Simulation summary

[r2SCAN+rVV10] bare Ru(0001), reaction [C7H5O]* + Hf(NMe2)4 → NMe2* + [C7H5O]Hf(NMe2)3* (Hf(NMe2)4 = tetrakis(dimethylamido)hafnium) at a full inhibitor layer of benzaldehyde (bound by benzaldehyde → C7H5O* + ½ H2; 2.5 per nm²), less one molecule per cell,, 1.57 nm² cell (remark: not checked against measurements): ΔE, separated reactants → adsorbed products = -1.99 eV